First-principles data

At the r²SCAN level, an extra Zn atom in amorphous ZrO2 (charge +2, mean over cells' lowest sites) (remark: this method missed its lab check; a learned potential made the glass) shows a distance from Zn to its nearest neighbor of 1.94 Å. At the RPBE//rev-vdW-DF2 level, Ni(CH3NC(CH3)NCH2) adsorbed on Al/Ni-terminated NiAl(110) (remark: the same calculation in rev-vdW-DF2 missed its lab check) shows a formation energy referenced to solid Ni and gas-phase CH₄, NH₃ and H₂ of 6.39 eV. At the HSE06-D3(BJ) on r²SCAN+rVV10 geometries level, 6L MoSe₂ (AbA/BcB/CaC/AbA/BcB/CaC) (stacking listed bottom to top, anions in uppercase) (remark: not checked against measurements) shows a ΔV (top vacuum − bottom vacuum) of -241.3 mV and an out-of-plane 2D polarization (positive upward) of -2.137 pC/m. According to one-shot HSE06 on r²SCAN+rVV10 orbitals and geometries, a vacuum-separated HfO₂ (110) slab containing 8 cation planes and constructed from the non-centrosymmetric orthorhombic structure (space group Pca2_1) (unpassivated film, in-plane lattice biaxially strained by -3%, c is the polar axis) (remark: this method missed its lab check; it may have no barrier to the lower form; only metastable; the k-mesh can miss a band edge) has an ionisation energy from the bulk band edge (mean of both faces) of 6.99 eV. According to DD-r²SCAN, a Sn_Al center in 2H-AlN (ground-state structure at each charge state q) (remark: not checked against measurements) has a minimum eigenvalue of the elastic dipole tensor P(q = +1), electron chemical potential at the VBM (positive for a defect that expands the host) of 6.7 eV, an intermediate principal double-force moment of the defect (elastic dipole, positive = expansive), charge +1, Fermi level at the top of the valence band of 6.7 eV and a largest eigenvalue of the defect force-dipole tensor at charge +1, with the Fermi level at the valence band edge (positive when the defect expands the lattice) of 16.1 eV. According to ωB97M-V//ωB97X-D3(BJ), gaseous RhH2F (name: fluorodihydridorhodium) (remark: not checked against measurements; a species has a lower, rearranged form) has a vertical ionisation energy (VIE) of 10.07 eV, a vertical electron affinity EA_v of 0.96 eV and an adiabatic electron affinity (AEA) of 2.21 eV. According to r²SCAN-D4//ωB97X-D3(BJ), the gas-phase ion-pair formation e⁻ + GeCl3(OSiMe3) → GeCl3⁻ + OSiMe3⁺ (rearranged) + e⁻ (remark: not checked against measurements) has a thermochemical threshold E_th(0 K) of 6.57 eV. At the r²SCAN with semicore states level, a Ga atom (bonded to 4 O at 1.82 to 1.86 Å) in InGaZnO₄ (amorphous, low density, 5.24 g/cm³) (melt-quench model no. 3, without defects) (remark: such values missed their lab check; a learned potential made the glass) shows a ⁷¹Ga NMR quadrupolar coupling parameter C_Q of -17.3 MHz.